Calculated properties

| Compound | Space group | Functional | Remark | Calculated energy band gap [eV] |
|---|---|---|---|---|
| hexagonal Tb(OH)3 | P63/m, #176 | DFT-HSE06 | 4f levels left out | 5.58 |